{"formula": "EtCpH adsorbed on Al-terminated Ni2Al3(10-11)", "case": "EtCpH: 1-ethylcyclopentadiene", "xc": "detailed balance with unit sticking on optB88-vdW//rev-vdW-DF2", "remark": "the same calculation in rev-vdW-DF2 missed its lab check on binding energies", "log10 of the desorption rate constant in s⁻¹ (200 °C)": -2.6, "log10 of the desorption rate constant in s⁻¹ (300 °C)": 1.1, "log10 of the desorption rate constant in s⁻¹ (400 °C)": 3.7}
{"formula": "CH3C(CH2)OH adsorbed on Al-terminated NiAl(100)", "xc": "detailed balance with unit sticking on optB88-vdW//rev-vdW-DF2", "remark": "the same calculation in rev-vdW-DF2 missed its lab check on binding energies", "log10 of the desorption rate constant in s⁻¹ (200 °C)": -7.0, "log10 of the desorption rate constant in s⁻¹ (300 °C)": -2.6, "log10 of the desorption rate constant in s⁻¹ (400 °C)": 0.4}
{"formula": "CHCF adsorbate on Ir(100)", "xc": "detailed balance with unit sticking on r2SCAN+rVV10//rev-vdW-DF2", "remark": "the same calculation in rev-vdW-DF2 missed its lab check on binding energies", "log10 of the desorption rate constant in s⁻¹ (200 °C)": -33.2, "log10 of the desorption rate constant in s⁻¹ (300 °C)": -24.4, "log10 of the desorption rate constant in s⁻¹ (400 °C)": -18.2}